First-principles data

- zirconium carbide (ZrC) [Fm-3m], V_Zr–F complex, F environment: 5 Zr + 2 C, off-lattice host C: r²SCAN+rVV10 on rescaled r²SCAN geometries (remark: not checked against measurements; the lone vacancy reconstructs, with host C displaced off the lattice sites) ZPE-uncorrected E_bind(F_i–vacancy) with attraction taken as positive 4.67 eV, energy released when the vacancy captures an interstitial F atom (positive if exothermic, with r²SCAN zero-point correction) 4.67 eV